DFT results

La2Zn15In2 (R-3m) was studied in r2SCAN, where its 400–700 nm absorption cross section per volume of a sphere in water in the small-particle limit equals 8.6 μm²/μm³ and its 700–1350 nm absorption cross section per volume of a sphere in water in the small-particle limit equals 2.9 μm²/μm³.
Within r2SCAN, Y2Ag3SnS6 (C2/m) is found to have a 400–700 nm absorption cross section per volume of a sphere in water in the small-particle limit of 6.8 μm²/μm³ and a 700–1350 nm absorption cross section per volume of a sphere in water in the small-particle limit of 3.2 μm²/μm³.
Within r2SCAN, Cu6Zn5Al (Cmmm) is found to have a 400–700 nm absorption cross section per volume of a sphere in water in the small-particle limit of 22 μm²/μm³ and a 700–1350 nm absorption cross section per volume of a sphere in water in the small-particle limit of 0.66 μm²/μm³.
Within r2SCAN, antiperovskite Sc3InB (Pm-3m) is found to have a 400–700 nm absorption cross section per volume of a sphere in water in the small-particle limit of 14 μm²/μm³ and a 700–1350 nm absorption cross section per volume of a sphere in water in the small-particle limit of 6.9 μm²/μm³.